Within HSE06, O on N's site next to Si on N's site in beta-Si3N4 in P63/m (charge -1, spin 1/2, on the N site with 3 Si at a mean 1.74 Å and the N site with 3 Si at a mean 1.74 Å, about C1 symmetry, nucleus: N with 3 Si at 1.65 to 1.75 Å, 1.75 Å from the atom with the most spin) is found to have a smallest-magnitude principal value of the ¹⁴N hyperfine tensor of 7.00 MHz, a principal component of A(¹⁴N) with the second-largest magnitude of 7.30 MHz, a principal ¹⁴N hyperfine coupling constant of largest magnitude of 12.8 MHz and a core spin-polarisation contribution to the ¹⁴N Fermi contact term of -1.42 MHz.